Calculated properties

With r2SCAN+D3(BJ), we obtain for triclinic ScICl (P1, triclinic) a theoretical energy gap of 0.00 eV.

With r2SCAN, we obtain for monoclinic SnZnAg$_{2}$STe$_{3}$ (Cm, monoclinic) (remark: doubtful: so small a gap may close between the k-points) an optical absorption threshold at 10 per micron of 1.521 eV, a R(589 nm) of 26.86 %, a refractive index at 589 nm of 2.958, an extinction coefficient k at 589 nm of 0.715, a refractive index at 193 nm of 1.660 and an extinction coefficient k at 193 nm of 2.049.